Calculated properties

K2CdZnF6 (Fm-3m), on the lattice of Rb2CdZnF6 by PET-MAD-S 1.6 (machine-learned potential) -> longitudinal acoustic velocity (polycrystalline average) 4.942 km/s, polycrystalline transverse sound velocity 2.548 km/s, ΘD (elastic) 341.6 K
cubic FeRb3H6 (Fm-3m) by MACE-MPA-0 (machine-learned potential) -> longitudinal acoustic velocity (polycrystalline average) 3.622 km/s, polycrystalline transverse sound velocity 2.064 km/s, ΘD (elastic) 274.5 K
orthorhombic VTaO4 (Pmc21) by GGA-PBEsol -> longitudinal acoustic velocity (polycrystalline average) 4.566 km/s, polycrystalline transverse sound velocity 2.441 km/s, ΘD (elastic) 354.9 K
orthorhombic Co5PdFe3Mn (Pmm2) by GGA-PBEsol (remark: doubtful) -> longitudinal acoustic velocity (polycrystalline average) 5.891 km/s, polycrystalline transverse sound velocity 3.087 km/s, ΘD (elastic) 461.8 K
cubic Ba3GeO (Pm-3m) by DFT-LDA -> longitudinal acoustic velocity (polycrystalline average) 3.849 km/s, polycrystalline transverse sound velocity 2.238 km/s, ΘD (elastic) 240.5 K
tetragonal InCoRe (I4mm) by r²SCAN -> longitudinal acoustic velocity (polycrystalline average) 4.710 km/s, polycrystalline transverse sound velocity 2.415 km/s, ΘD (elastic) 327.5 K
tetragonal NiPt2Lu (P4/mmm) by BEEF-vdW -> longitudinal acoustic velocity (polycrystalline average) 3.957 km/s, polycrystalline transverse sound velocity 2.128 km/s, ΘD (elastic) 278.4 K
cubic NiCr3 (Pm-3n) by PET-OMat-S (machine-learned potential) -> longitudinal acoustic velocity (polycrystalline average) 6.475 km/s, polycrystalline transverse sound velocity 3.314 km/s, ΘD (elastic) 492.4 K
cubic Ga2V12SiGe (Fm-3) by PET-OMat-S (machine-learned potential) -> longitudinal acoustic velocity (polycrystalline average) 5.407 km/s, polycrystalline transverse sound velocity 2.050 km/s, ΘD (elastic) 290.9 K
cubic Al2Ni (Fm-3m), at the lattice parameters of PdAl2 by PET-OMat-S (machine-learned potential) -> longitudinal acoustic velocity (polycrystalline average) 5.600 km/s, polycrystalline transverse sound velocity 3.296 km/s, ΘD (elastic) 419.0 K
L12 AlNi3 by EAM (force field) -> longitudinal acoustic velocity (polycrystalline average) 4.976 km/s, polycrystalline transverse sound velocity 2.501 km/s, ΘD (elastic) 363.6 K [observed: Debye temperature 438 K (single crystal, from elastic constants, from elastic moduli, Leibfried method)]
cubic BiBaN3 (Pm-3m), at the lattice parameters of BaBiO3 by MACE-MPA-0 (machine-learned potential) -> longitudinal acoustic velocity (polycrystalline average) 4.237 km/s, polycrystalline transverse sound velocity 2.334 km/s, ΘD (elastic) 299.3 K
cubic Ga12V (Im-3) by PET-OMat-S (machine-learned potential) -> longitudinal acoustic velocity (polycrystalline average) 3.481 km/s, polycrystalline transverse sound velocity 1.583 km/s, ΘD (elastic) 204.5 K
cubic Cu6GeWSe8 (F-43m) by PET-OMAD-S (machine-learned potential) -> longitudinal acoustic velocity (polycrystalline average) 3.558 km/s, polycrystalline transverse sound velocity 1.740 km/s, ΘD (elastic) 210.8 K
ErOs2 (Fd-3m) by PET-OMat-S (machine-learned potential) -> longitudinal acoustic velocity (polycrystalline average) 3.837 km/s, polycrystalline transverse sound velocity 1.270 km/s, ΘD (elastic) 164.3 K
cubic Rh3TiB (Pm-3m) by r²SCAN -> longitudinal acoustic velocity (polycrystalline average) 6.390 km/s, polycrystalline transverse sound velocity 3.364 km/s, ΘD (elastic) 473.2 K